Crystal	Space group	Functional	Remark	Result
rhombohedral Rh3Te8	R-3, No. 148	r²SCAN, from the optical spectrum	-	plasma energy of the free electrons 2.37 eV
hexagonal Zr4AlN2	P63/mmc, No. 194	DFT (r2SCAN)	the magnetic order is undecided	magnetic moment 0.09 μB per atom